Computed values

Calculations on a free-standing 1.07 nm thick (001) film of TiSi2 (space group Fddd) (with a the shortest axis and c the longest, 5 atomic layers, with 5.1 N atoms/nm² adsorbed in an ordered layer on the top face, 300 K, current along [1-10]) with DFT-r2SCAN (remark: not checked against measurements; for the clean film: magnetic here, unlike the bulk, perhaps spuriously; for the clean film: functionals differ widely on its moments) yield a ballistic conductance relative to the clean film along the same crystal direction of 0.978. With PBEsol + non-self-consistent spin-orbit coupling on rescaled r²SCAN geometries, we obtain for a freestanding 0.68 nm (110) film of Ir (space group Fm-3m) (5 atomic planes, ordered array of 9.5 N adatoms per nm² on the upper surface, at 300 K, current flow in the [1-10] direction) (remark: not checked against measurements; for the clean film: functionals differ widely on its moments) a ballistic conductance relative to the clean film along the same crystal direction of 0.915. Calculations on a free-standing 1.76 nm thick (111) film of Rh (space group Fm-3m) (8 atomic layers, with 8 H atoms/nm² adsorbed in an ordered layer on the top face, 300 K, current along [10-1]) with DFT-r2SCAN (remark: not checked against measurements; magnetic here, unlike the bulk, perhaps spuriously; functionals differ widely on its moments; for the clean film: the relaxation wasn't fully converged; for the clean film: its moments are unsure) yield a ballistic conductance relative to the clean film along the same crystal direction of 0.921. Calculations on a freestanding 0.62 nm (111) film of NiSi2 (space group Fm-3m) (6-atomic-layer slab, both surfaces Si-terminated, unrelaxed spacing of 0.78 Å to the subsurface Ni layer, ordered O adlayer (8 atoms/nm²) on the top surface, T = 300 K, transport along [10-1]) with DFT-r2SCAN (remark: not checked against measurements; for the clean film: a slightly lower magnetic state may exist) yield a ballistic conductance relative to the clean film along the same crystal direction of 0.660. Calculations on a free-standing 0.69 nm thick (100) film of NbAs (space group I41md) (4 atomic layers, with 2.4 H atoms/nm² adsorbed in an ordered layer on the top face, 300 K, current along [010]) with RPBE on rescaled r²SCAN geometries (remark: not checked against measurements; a slightly lower magnetic state may exist; for the clean film: a slightly lower magnetic state may exist) yield a ballistic conductance relative to the clean film along the same crystal direction of 0.826. With RPBE on rescaled r²SCAN geometries, we obtain for a freestanding 0.84 nm (001) film of NiSi (space group Pnma) (12-atomic-layer slab, both surfaces Si-terminated, unrelaxed spacing of 0.59 Å to the subsurface Ni layer, ordered F adlayer (5.9 atoms/nm²) on the top surface, T = 300 K, transport along [100]) (remark: not checked against measurements; for the clean film: a slightly lower magnetic state may exist) a ballistic conductance relative to the clean film along the same crystal direction of 0.789. With PBEsol on rescaled r²SCAN geometries, we obtain for a freestanding 0.78 nm (001) film of MoSi2 (space group I4/mmm) (6-atomic-layer slab, both surfaces Si-terminated, unrelaxed spacing of 1.29 Å to the subsurface Mo layer, ordered H adlayer (9.7 atoms/nm²) on the top surface, T = 300 K, transport along [110]) (remark: not checked against measurements; for the clean film: very sensitive to the Fermi level) a ballistic conductance relative to the clean film along the same crystal direction of 1.73. Calculations on a freestanding 0.8 nm (0001) film of MoP (space group P-6m2) (5 atomic layers, Mo-terminated on both sides, ordered F adlayer of 5.5 atoms/nm² on the top surface, T = 300 K, transport along [1-100]) with PBEsol on rescaled r²SCAN geometries (remark: not checked against measurements; for the clean film: functionals differ widely on its moments) yield a ballistic conductance relative to the clean film along the same crystal direction of 0.699. With RPBE on rescaled r²SCAN geometries, we obtain for a freestanding 0.72 nm (100) film of NiAl (space group Pm-3m) (5 atomic layers, Al-terminated on both sides, ordered F adlayer of 6.1 atoms/nm² on the top surface, T = 300 K, transport along [011]) (remark: not checked against measurements; for the clean film: a slightly lower magnetic state may exist) a ballistic conductance relative to the clean film along the same crystal direction of 0.664. With DFT-r2SCAN, we obtain for a freestanding 0.63 nm (100) film of Mo (space group Im-3m) (4 atomic planes, ordered array of 10.1 H adatoms per nm² on the upper surface, at 300 K, current flow in the [011] direction) (remark: not checked against measurements; for the clean film: magnetic here, unlike the bulk, perhaps spuriously; for the clean film: functionals differ widely on its moments) a ballistic conductance relative to the clean film along the same crystal direction of 0.929. Calculations on a freestanding 0.66 nm (100) film of CoSi (space group P2_13) (12 atomic layers, Co/Si termination on both surfaces, each cut 0.87 Å above the next Co/Si layer, ordered H adlayer on the top surface at 5.2 atoms/nm², T = 300 K, transport along the lower-conductance in-plane <100> direction) with PBEsol on rescaled r²SCAN geometries (remark: not checked against measurements; for the clean film: functionals differ widely on its moments) yield a ballistic conductance relative to the clean film along the same crystal direction of 0.854. Calculations on a freestanding 1.9 nm (110) film of RuAl (space group Pm-3m) (9 atomic planes, ordered array of 7.9 H adatoms per nm² on the upper surface, at 300 K, current flow in the [001] direction) with DFT-r2SCAN (remark: not checked against measurements; a slightly lower magnetic state may exist; for the clean film: magnetic here, unlike the bulk, perhaps spuriously; for the clean film: functionals differ widely on its moments) yield a ballistic conductance relative to the clean film along the same crystal direction of 0.953. With PBEsol + non-self-consistent spin-orbit coupling on rescaled r²SCAN geometries, we obtain for a freestanding 0.72 nm (0001) film of TaN (space group P-6m2) (5 atomic layers, Ta-terminated on both sides, ordered O adlayer of 6.7 atoms/nm² on the top surface, T = 300 K, transport along [1-100]) (remark: not checked against measurements; a slightly lower magnetic state may exist; for the clean film: functionals differ widely on its moments) a ballistic conductance relative to the clean film along the same crystal direction of 0.875.